Formula  Space group  Case  Theory  Remark  Result
Ti3Nb2Ru6Al  Pmm2  vanadium incorporated on the Ti sublattice (next to 8 Ru), site fraction 1/6  r²SCAN  -  lattice parameter a 3.089 Å; lattice constant b 6.149 Å; cell parameter along the c axis 9.217 Å; mean distance between the dopant and its 8 nearest neighbours 2.650 Å; ΔV_atom/V_atom -0.687 %
UBiTe  P4/nmm  (100) surface, 6.5 Å film  r²SCAN  -  work function Φ 4.3 eV
ThNiAl  P-62m  -  HSE06  -  near-Fermi-level density of states (DOS, window half-width ≈ 0.2 eV) 0.325 states/eV per atom
Ge9Si  I-4  P substituting for Si, 1 in 4  r2SCAN+D3(BJ)  doubtful: it includes the strain energy of another functional's geometry  substitutional energy 0.4 eV